Computed values

- the gas-phase reaction IrCp(CO)(NMe3) → IrCp(CO) + NMe3: ωB97M-V//PBE0-D3(BJ) (remark: not checked against measurements; a ground state's spin is unsure) bond-breaking enthalpy at 298 K 163.2 kJ mol⁻¹, G(products) − G(reactants) at 298 K and 1 bar 107 kJ mol⁻¹, G(products) − G(reactants) at 500 K and 1 bar 68 kJ mol⁻¹, G(products) − G(reactants) at 700 K and 1 bar 29 kJ mol⁻¹
- NaCl-type AlN with Si on 12.5% of cation sites, compensated by 4.17% cation-site vacancies, unstressed, disorder represented by a single Al40Si6N48 quasirandom cell: LDA (remark: the same calculation in r2SCAN+rVV10 missed its lab check) relative energy (wurtzite phase = 0) 204.0 meV per formula unit